{"formula": "ordered Mg0.75Zn0.25O", "sg": "#166", "case": "[0001] axis strained uniaxially by -0.5%", "xc": "GGA-PBEsol", "calculated bandgap energy [eV]": 3.33}
{"formula": "Na4Ag2PSb", "sg": "#38", "xc": "GGA-PBEsol", "shear sound speed (polycrystalline) [km/s]": 2.013, "Debye temperature from elastic constants [K]": 232.9}
{"formula": "V-Ru compound VRu", "sg": "#129", "xc": "HSE", "DOS within ~0.2 eV of EF [states/eV per atom]": 0.568, "mean Fermi speed [10⁵ m/s]": 5.094}
{"formula": "Sc-Co-Cu compound Sc3CoCu2", "sg": "#10", "xc": "r²SCAN", "calculated bandgap energy [eV]": 0.00}